ScCo₂Sn (space group Pm-3m) was studied in SOGGA (remark: doubtful: it includes the strain energy of another functional's geometry), where its formation energy equals -0.32 eV per atom. Pb₆CdSnSe₈ (space group P2/m) was studied in AM05 (remark: doubtful: it includes the strain energy of another functional's geometry), where its formation energy equals -0.55 eV per atom. Ag₃P (space group Pm-3m) was studied in GGA-PBEsol, where its formation energy equals 0.29 eV per atom. PbSn₅S₆ (space group C2/m) was studied in GGA-PBEsol, where its formation energy equals -0.48 eV per atom. Sc₃Ag₂Si₄ (space group C2/m) was studied in SevenNet-l3i5 (machine-learned potential), where its formation energy equals -0.49 eV per atom. RhRu₇ (space group Fm-3m) was studied in r²SCAN, where its formation energy equals 0.10 eV per atom. Within MACE-MPA-0 (machine-learned potential), Ca₂CrAs₃ (space group P-1) is found to have a formation energy of -0.68 eV per atom. CsRb₃Mg₂Sn₂ (space group Pm) was studied in r²SCAN, where its formation energy equals -0.24 eV per atom. Within r2SCAN+SOC, Au₂CuIn (space group I4/mmm) (remark: doubtful: it includes the strain energy of another functional's geometry) is found to have a formation energy of -0.11 eV per atom. RhNi₄ (space group I4/mmm) was studied in GGA-PBEsol, where its formation energy equals 0.05 eV per atom. Ga₃Al₅N₇P (space group P3m1) was studied in vdW-DF2, where its formation energy equals -0.96 eV per atom. Within vdW-DF2, Pt₅PdGe₃ (space group Amm2) (remark: doubtful: it includes the strain energy of another functional's geometry) is found to have a formation energy of -0.07 eV per atom. BaIrGa6 (space group P4/mmm) was studied in HSE (remark: doubtful: it includes the strain energy of another functional's geometry), where its formation energy equals -0.50 eV per atom. Within GGA-PBEsol, HfMn₃Zn₈ (space group P3m1) is found to have a formation energy of 0.02 eV per atom. KAt (space group Fm-3m) was studied in HSE, where its formation energy equals -1.73 eV per atom. PbTa₇O₉ (space group P4/mmm) was studied in rSCAN (remark: doubtful: it includes the strain energy of another functional's geometry), where its formation energy equals -2.25 eV per atom. Au₇Zn₂ (space group P-31m) was studied in HSE, where its formation energy equals -0.11 eV per atom. Within GGA-PBEsol, BaPtZnGa2 (space group I-4m2) is found to have a formation energy of -0.51 eV per atom. TiV₃Mo₈ (space group P-4m2) was studied in GGA-PBEsol, where its formation energy equals 0.28 eV per atom. LuCuSb2 (space group P4/nmm) was studied in AM05 (remark: doubtful: it includes the strain energy of another functional's geometry), where its formation energy equals -0.50 eV per atom. Cs₂S₅ (space group C2/m) was studied in r²SCAN, where its formation energy equals -0.66 eV per atom. Na₂PdBr₆ (space group R-3) was studied in DFT-LDA, where its formation energy equals -1.14 eV per atom. Ta₄Mo₃ (space group I4/mmm) was studied in MS-B86bl (remark: doubtful: it includes the strain energy of another functional's geometry), where its formation energy equals -0.17 eV per atom. Within r²SCAN, Sr₄As₂ClBr (space group P-1) (ordered P-1 structure) is found to have a formation energy of -1.93 eV per atom. Ta₅C₃As₂ (space group R-3m) was studied in r2SCAN+SOC (remark: doubtful: it includes the strain energy of another functional's geometry), where its formation energy equals -0.65 eV per atom. Within BEEF-vdW, TaRh (space group P2₁/m) is found to have a formation energy of -0.44 eV per atom. Within r2SCAN+SOC, MoRh (space group Pmma) (remark: doubtful: it includes the strain energy of another functional's geometry) is found to have a formation energy of -0.19 eV per atom. Within r2SCAN+rVV10, V2CrRh5 (space group Imm2) (remark: doubtful) is found to have a formation energy of -0.31 eV per atom. HfZr₂Ge₂ (space group P3m1) was studied in BLYP (remark: doubtful: it includes the strain energy of another functional's geometry), where its formation energy equals -0.20 eV per atom. PtS (space group F-43m) was studied in SOGGA, where its formation energy equals 0.03 eV per atom. Experiment gives PtS (cooperite, P42/mmc) a formation enthalpy of -81.6 kJ/mol. CaSc₂TiP₄ (space group P2/m) was studied in SCAN+rVV10 (remark: doubtful: it includes the strain energy of another functional's geometry), where its formation energy equals -1.39 eV per atom. Within r²SCAN, AgAlO₂ (space group I-42d) is found to have a formation energy of -2.15 eV per atom.